Computed values

We ran PBEsol+U+SOC on AlRh3Gd2 [No. 166] (at 5 GPa) and found that its near-Fermi-level density of states (DOS, window half-width ≈ 0.2 eV) is 0.430 states/eV per atom, its maximum local spin moment is 6.893 μ_B and its maximum absolute local orbital moment is 0.008 μ_B.

We ran LDA on PdCu [R-3m] (at 6 GPa) and found that its near-Fermi-level density of states (DOS, window half-width ≈ 0.2 eV) is 0.432 states/eV per atom and its ⟨vF⟩ is 6.824 10⁵ m/s.

We ran r2SCAN on Bi2Cs [No. 227] (remark: doubtful: the k-mesh, or the interpolation on it, may be too coarse) and found that its near-Fermi-level density of states (DOS, window half-width ≈ 0.2 eV) is 0.319 states/eV per atom.

We ran r2SCAN on NiAs-type niobium monosulfide (+1.5% uniaxial strain along [1-100]) and found that its near-Fermi-level density of states (DOS, window half-width ≈ 0.2 eV) is 0.652 states/eV per atom, its ⟨vF⟩ is 5.380 10⁵ m/s, its total energy per atom referenced to zero strain is 1.814 meV atom⁻¹ and its stress along the uniaxial loading direction (positive for tension) is 2.559 GPa.

When AlPt7 [No. 225] (+1% uniaxial strain along [111]) is calculated with r2SCAN (remark: doubtful: the average over energy may be far from the value at the Fermi level itself, and can even change the other way), the near-Fermi-level density of states (DOS, window half-width ≈ 0.2 eV) is 1.025 states/eV per atom.

When Ni3CuV4 [No. 42] (+1.5% biaxial strain in the (001) plane, other dimensions held) is calculated with PBEsol, the near-Fermi-level density of states (DOS, window half-width ≈ 0.2 eV) is 1.184 states/eV per atom, the total energy per atom referenced to zero strain is 7.585 meV atom⁻¹ and the average in-plane stress (tensile positive) is 6.893 GPa.

We ran LDA (VWN) on Mo4Ru2Nb3 [No. 164] (remark: doubtful) and found that its near-Fermi-level density of states (DOS, window half-width ≈ 0.2 eV) is 1.029 states/eV per atom.

We ran PBEsol on W5Nb3 [No. 229] (-3.6% biaxial strain in the (001) plane, other dimensions held) and found that its near-Fermi-level density of states (DOS, window half-width ≈ 0.2 eV) is 0.435 states/eV per atom, its total energy per atom referenced to zero strain is 89.38 meV atom⁻¹ and its average in-plane stress (tensile positive) is -26.67 GPa.